Simulation summary

Task: estimate the rev-vdW-DF2 result for solid Ta(dmamp)2(NtBu)Cl (molecular crystal, space group P21/c, 4 formula units per primitive cell).
Answer: mean Ta–Cl bond distance 2.440 angstrom, mean Ta–N bond distance 2.274 angstrom, mean Ta–O bond distance 1.961 angstrom, nearest C–H distance between neighboring molecules 2.68 angstrom, closest approach of hydrogen atoms in different molecules 2.20 angstrom and nearest O–H distance between neighboring molecules 2.68 angstrom